InAlPAs (R3m) by DFT (LDA) → lattice constant a 4.047 Å, lattice constant c 19.95 Å
HfSnS4 (P3m1), S-site Cl (site 1 of 4), 1 in every 16 substituted by PBE+D3(BJ) → lattice constant a 3.625 Å, lattice constant c 11.69 Å, mean distance from the doped site to its 3 nearest neighbours 2.655 Å, change in volume per atom -0.308 %
Hf2Ti4C3N3 (P1), C-site Si (site 3 of 3), 1 in every 6 substituted by DFT-r2SCAN → lattice constant a 3.167 Å, lattice constant b 5.491 Å, lattice constant c 8.272 Å, mean distance from the doped site to its 6 nearest neighbours 2.341 Å, change in volume per atom 4.647 %
Pt, Ni at a substitutional site, dopant: Ni, 3.7% by DFT-r2SCAN → lattice constant a 3.931 Å, mean distance from the doped site to its 12 nearest neighbours 2.742 Å, change in volume per atom -0.999 %
ordered In0.2Ga0.8Sb (R3m) by DFT-PBEsol → lattice constant a 4.383 Å, lattice constant c 53.67 Å, density 5.593 g/cm³, mean distance to the nearest neighbour 2.660 Å, shortest distance between two atoms 2.641 Å
Co7Al9 (Pm-3m), In substituting for Al (next to 7 Al and 7 Co), 1 in 18 by DFT-PBEsol → lattice constant a 5.765 Å, mean distance from the doped site to its 14 nearest neighbours 2.718 Å, change in volume per atom 2.039 %
ordered Hf0.2Ti0.8N (R-3m), N-site O (site 2 of 3), 1 in every 20 substituted by DFT-r2SCAN → lattice constant a 3.047 Å, lattice constant c 37.11 Å, mean distance from the doped site to its 6 nearest neighbours 2.213 Å, change in volume per atom 0.174 %
alpha-LiH2N (I-4), N-site C, dopant: C, 12.5% by DFT-PBEsol → lattice constant a 4.940 Å, lattice constant c 10.31 Å, mean distance from the doped site to its 2 nearest neighbours 1.122 Å, change in volume per atom 2.126 %
InGaSe2 (P4/mmm), Sb substituting for Se (next to 4 Ga and 2 In), 1 in 16 by DFT-PBE → lattice constant a 4.078 Å, lattice constant c 5.777 Å, mean distance from the doped site to its 6 nearest neighbours 2.925 Å, change in volume per atom 0.798 %
double perovskite Cs2InBiCl6 by DFT-PBE → lattice constant a 11.48 Å, density 3.524 g/cm³, mean distance to the nearest neighbour 3.028 Å, mean distance from Cl to its 2 nearest neighbours 2.870 Å
HgTl2C2 (P-3m1), Au substituting for Hg, 14.3% Au by rev-vdW-DF2 → lattice constant a 3.549 Å, lattice constant c 8.542 Å, mean distance from the doped site to its 6 nearest neighbours 2.198 Å, change in volume per atom -0.606 %
wurtzite CdS, Cd-site In, 1 in every 18 substituted by DFT-r2SCAN → lattice constant a 4.176 Å, lattice constant c 6.812 Å, mean distance from the doped site to its 4 nearest neighbours 2.559 Å, change in volume per atom 0.976 %
Ga3YN4 (P3m1), In substituting for Ga (site 1 of 3), 1 in 12 by DFT-PBEsol → lattice constant a 3.334 Å, lattice constant c 10.90 Å, mean distance from the doped site to its 4 nearest neighbours 2.146 Å, change in volume per atom 2.039 %
TiSn2Se6 (P-3m1), Bi substituting for Sn, 1 in 8 by PBE+D3(BJ) → lattice constant a 3.760 Å, mean distance from the doped site to its 6 nearest neighbours 2.821 Å, change in volume per atom 0.466 %
InAlPSb (P3m1), Si substituting for P, 25% Si by DFT-PBE → lattice constant a 4.290 Å, lattice constant c 7.151 Å, mean distance from the doped site to its 4 nearest neighbours 2.549 Å, change in volume per atom 0.862 %
ordered Mg0.75Zn0.25F2 (C2/m) by DFT-PBEsol → lattice constant a 9.297 Å, lattice constant b 6.152 Å, lattice constant c 4.653 Å, β of the conventional cell 90.15 °